With r2SCAN meta-GGA, we obtain for LiCuAl2Se2S2 (C2) (1 + 1 superlattice) an electron effective mass m* of 0.33 m_0.

Calculations on a sheet of ErHCl (2L, parallel orientation, Cl eclipsing Cl) with rVV10 yield a density of states N(E) averaged over approximately E_F ± 0.2 eV of 2.433 states/eV per atom, a spin polarization around the Fermi energy of -93.79 %, a maximum site-projected spin moment of 2.540 Bohr magnetons and an interlayer binding energy E_b of the two sheets of 0.177 J m⁻².

With DFT-LDA, we obtain for YNi (P63/mmc) a density of states N(E) averaged over approximately E_F ± 0.4 eV of 0.672 states/eV per atom.

With DFT (PBEsol), we obtain for Pb3SeSI2 (P2/m) (superlattice with a 2 + 2 repeat) an electron effective mass m* of 0.30 m_0.

Calculations on Pb2SeS (R-3m) (1 + 1 superlattice) with r2SCAN meta-GGA yield a formation energy per atom of -0.7 eV/atom.

Calculations on a sheet of Te2Se (two layers, parallel, Te over Te) with r2SCAN+rVV10 (remark: doubtful: a label or description may not fit the structure that was computed) yield a conduction band minimum below the vacuum level of 5.3 eV.

With DFT (PBEsol), we obtain for CoNi3S4 (P-43m) an average volume per atom of 16 Å^3/atom.

With HSE06 hybrid DFT, we obtain for IrPtAl2 (Fm-3m) (superlattice with a 1 + 1 repeat) a density of states N(E) averaged over approximately E_F ± 0.4 eV of 0.445 states/eV per atom.